Compound; Space group; Case; Theory; Remark; Result
Ru(C6H6)(chd) adsorbed on Ru(10-11); -; chd: 1,3-cyclohexadiene; r²SCAN+rVV10//rev-vdW-DF2; the same calculation in rev-vdW-DF2 missed its lab check; "adsorption energy (negative values indicate binding) -2.35 eV; formation energy relative to Ru(s), CH₄(g) and H₂(g) 13.07 eV"
monoclinic HfO2; P21/c; vacancy of Hf next to interstitial H, charge -1, at a 3-fold site of O, C1 symmetry, atom: the defect's H, with 1 O as neighbours; DFT (r2SCAN); "the structure may be metastable in r2SCAN; the structure changed as it relaxed"; "maximum eigenvalue of the atom's 3×3 on-site Hessian block (all other atoms frozen) 45.9 eV/Å²; self-force constant along the middle principal axis with the rest of the lattice frozen 2.65 eV/Å²; on-site IFC (softest axis, other atoms fixed) 1.59 eV/Å²; ΔZPE (H − D, harmonic approximation) 89 meV"
amorphous SiO2 with 2.1 OSiMe3 and 2.1 OH per nm²; -; "F atom (in F5Mo; bonded to Mo; one of 5 alike) of reacted MoF6 (split into CH3F5Mo (with CH3 from the slab, with no bond to the surface) and F (on Si)), adsorbed at an areal density of 0.69/nm²"; HSE06 ΔSCF on r²SCAN+rVV10 geometries; "not checked against measurements; one small patch, and a learned potential made the glass; the surface is metastable, as it has a lower form; other products may be lower; less sure, as electrons probably drifted into a level that the hole pulls down"; F 1s core-level shift (CLS) from the line of F bound to Mo in gas-phase MoF₆ -2.57 eV
the gas-phase ion-pair formation e⁻ + AuCl(NH3) → AuCl⁻ + NH3⁺ + e⁻; -; -; CCSD(T)//ωB97X-D3(BJ); not checked against measurements; 0 K thermochemical threshold energy 9.99 eV
gas-phase reaction NbF3 → NbF2 + F; -; -; a collision-limit estimate on PBE0-D3(BJ); "not checked against measurements; a ground state's spin is unsure"; "log10 of the upper limit to the high-pressure-limit rate constant (s⁻¹) at 200 °C -43.5; log10 of the upper limit to the high-pressure-limit rate constant (s⁻¹) at 300 °C -33.1; log10 of the upper limit to the high-pressure-limit rate constant (s⁻¹) at 400 °C -25.8"
gas-phase reaction Co(SiCl3)(CO)4 → Co(SiCl3)(CO)3 + CO; -; -; PBE0-D3(BJ); -; "length of the Co-C bond to the dissociating ligand before dissociation 1.780 Å; total Wiberg-Mayer bond order to the dissociating ligand 0.67; relaxed force constant of the dissociating bond 281 N/m; QTAIM charge of the leaving ligand in the reactant -0.07 e; electronic dissociation energy to unrelaxed fragments 210 kJ/mol"
gas-phase reaction SeMe(OtBu) → SeMe + OtBu; -; -; a collision-limit estimate on CCSD(T)//PBE0-D3(BJ); not checked against measurements; "log10 of the upper limit to the high-pressure-limit rate constant (s⁻¹) at 200 °C -6.8; log10 of the upper limit to the high-pressure-limit rate constant (s⁻¹) at 300 °C -2.4; log10 of the upper limit to the high-pressure-limit rate constant (s⁻¹) at 400 °C 0.8"
cleavage of bromine from surface-bound SiBrCH₃, with SiCH₃ and Br both staying adsorbed, on tetragonal WSi₂(112) terminated by silicon; -; -; RPBE//rev-vdW-DF2; not checked against measurements; ΔE of reaction with adsorbates at infinite separation -0.41 eV